First-principles data

Task: estimate the r2SCAN+rVV10 result for AlCl3 on low-cristobalite SiO2(101) with OSiMe3 and OH densities of 2.4 and 2.4 per nm², respectively (coverage 0.61 per nm², intact) (remark: not checked against measurements; distant slab atoms move, so it may depend on the cell's size; one of several forms of this termination).
Answer: ΔE<sub>ads</sub> relative to ½ Al<sub>2</sub>Cl<sub>6</sub>(g) -0.87 eV

Q: What does ωB97M-V//r2SCAN+rVV10 give for AlCl3 on mono-F-terminated Si(100)-(2×1), both dimer atoms carrying one F each (coverage 0.85 per nm², intact) (remark: not checked against measurements; at best metastable, as a reacted form is lower in r2SCAN+rVV10)?
A: The ΔE<sub>ads</sub> relative to ½ Al<sub>2</sub>Cl<sub>6</sub>(g) is -0.48 eV.

Task: estimate the HSE06-D3(BJ)//r2SCAN+rVV10 result for the reaction GaCl(g) → GaCl* (adsorption of a growth species) on clean AlN (10-10) (1.23 nm² cell) (remark: not checked against measurements).
Answer: ΔE<sub>ads</sub> (negative when energetically favorable) -2.84 eV

Q: What does HSE06-D3//r2SCAN+rVV10 give for AlCl3 on hydroxylated m-HfO2 (-111) with 2.3 on-top OH, 2.3 bridging OH and 2.3 co-adsorbed H2O molecules per nm² (coverage 0.76 per nm², intact) (remark: not checked against measurements; a bond of the surface opens)?
A: The ΔE<sub>ads</sub> relative to ½ Al<sub>2</sub>Cl<sub>6</sub>(g) is -2.49 eV.

Task: estimate the r2SCAN+rVV10 result for one NO molecule on free-standing monolayer h-BN with a triangular nine-atom hole (six B and three N) whose 9 rim atoms each carry one H (remark: r2SCAN+rVV10 missed its lab check on the few such cases measured).
Answer: adsorption energy (in its physisorption well on the way out, negative if bound) -0.241 eV, adsorption energy (in its physisorption well on the way in, negative if bound) -0.189 eV and barrier to pass through the sheet from its deepest physisorption well 0.176 eV

Task: estimate the r2SCAN+rVV10 result for AlCl3 adsorbed on bare 4H-SiC(11-20) (coverage 0.93 per nm², intact) (remark: this method missed its lab check).
Answer: ΔE<sub>ads</sub> relative to ½ Al<sub>2</sub>Cl<sub>6</sub>(g) -2.90 eV

Q: What does vdW-DF2 give for BH<sub>3</sub> adsorbate on a clean RuAl(110) substrate (coverage 1.00 per nm², intact) (remark: the same calculation in r2SCAN+rVV10 missed its lab check; partly dissociated, with a bond stretched by over 18%)?
A: The ΔE<sub>ads</sub> relative to ½ B<sub>2</sub>H<sub>6</sub>(g) is -0.85 eV.

Task: estimate the ωB97M-V//r2SCAN+rVV10 result for BH<sub>3</sub>/anatase-TiO<sub>2</sub>(101), clean surface (coverage 0.86 per nm², intact) (remark: not checked against measurements).
Answer: ΔE<sub>ads</sub> relative to ½ B<sub>2</sub>H<sub>6</sub>(g) -0.46 eV

Q: What does rev-vdW-DF2 give for AlMe2Cl adsorbed on bare IrO2(110) (coverage 0.83 per nm², intact) (remark: the same calculation in r2SCAN+rVV10 missed its lab check; the thin slab distorts; at best metastable, as a reacted form is lower in r2SCAN+rVV10)?
A: The adsorption energy relative to half a free dimethylaluminium chloride molecule, [AlMe2Cl]2 is -2.45 eV.

Task: estimate the vdW-DF2 result for AlMe2Cl adsorbed on W(110), with half a layer of O in threefold hollows (2×1) (coverage 0.88 per nm², intact) (remark: not checked against measurements; at best metastable, as a reacted form is lower in r2SCAN+rVV10).
Answer: adsorption energy relative to half a free dimethylaluminium chloride molecule, [AlMe2Cl]2 -0.79 eV

Q: What does rev-vdW-DF2//r2SCAN+rVV10 give for Al(CH3)2Cl/InP(110) (clean surface) (coverage 0.68 per nm², intact) (remark: the same calculation in r2SCAN+rVV10 missed its lab check)?
A: The adsorption energy relative to half a free dimethylaluminium chloride molecule, [AlMe2Cl]2 is -0.97 eV.

Task: estimate the rev-vdW-DF2//r2SCAN+rVV10 result for the reaction As2(g) → As2* (adsorption of a growth species) on clean AlAs (110) (1.36 nm² cell) (remark: not checked against measurements).
Answer: ΔE<sub>ads</sub> (negative when energetically favorable) -1.37 eV

Q: What does RPBE-D3//r2SCAN+rVV10 give for dimethylaluminum chloride (DMAC) adsorbed on H-terminated Ge(110) with one H per outermost Ge atom (coverage 0.74 per nm², intact) (remark: not checked against measurements)?
A: The adsorption energy relative to half a free dimethylaluminium chloride molecule, [AlMe2Cl]2 is 0.04 eV.

Task: estimate the vdW-DF2 result for bare Ru(0001) with adsorbed AlMe2Cl (coverage 0.99 per nm², intact) (remark: the same calculation in r2SCAN+rVV10 missed its lab check; at best metastable, as a reacted form is lower in r2SCAN+rVV10).
Answer: adsorption energy relative to half a free dimethylaluminium chloride molecule, [AlMe2Cl]2 -0.48 eV

Task: estimate the r2SCAN+rVV10 result for the reaction InCH3(g) → InCH3* (adsorption of a growth species) on clean GaP(001)-2×4 with mixed dimers (2.36 nm² cell) (remark: not checked against measurements; a bond of the slab itself opens).
Answer: adsorption energy (negative if bound) -1.75 eV

Task: estimate the r2SCAN+rVV10 on rescaled rev-vdW-DF2 geometries result for atomic F on the Si-terminated C54-TiSi2(111) surface (axes a < b < c, 1.5 F atoms/nm², most stable site) (remark: the same calculation in rev-vdW-DF2 missed its lab check on pure metals; the clean surface is partly reconstructed).
Answer: adsorption energy (F taken from gaseous HF minus ½ H2, negative if exothermic) -1.25 eV